Computed values

Formula  Symmetry  Case  Functional  Carbon–oxygen separation (2 closest O atoms neighbouring C or its initial position) [Å]  Longitudinal force constant between C and each of the 2 nearest O atoms neighboring it or its starting site [eV/Å²]  Interatomic distance from C to its 3rd nearest O among the neighbours of C and of its original site [Å]  Stretching constant k(C–O) for the 3rd nearest O among atoms neighboring C or its starting site [eV/Å²]  Shortest C–Hf distance among the neighbors of C and of its initial site [Å]  Radial force constant for the shortest C–Hf contact (counting Hf atoms neighbouring C or its unrelaxed site) [eV/Å²]
monoclinic HfO2  P2_1/c  carbon-for-oxygen substitution, 3-fold O site, q = +4, relaxed to an off-site C_i–V_O-like geometry  PBEsol  1.31  31.8  2.39  -0.2  2.46  3.3